Computed values

Within r²SCAN+rVV10 with HSE06 band edges, Cr on the In site (Cr_In) in indium antimonide (atoms exchanged with reservoirs of the pure elements) (remark: an unsure finite-size correction; not checked against measurements) is found to have a formation energy with the Fermi level at midgap of 1.53 eV and an equilibrium charge state for a mid-gap Fermi level of 0.00 e.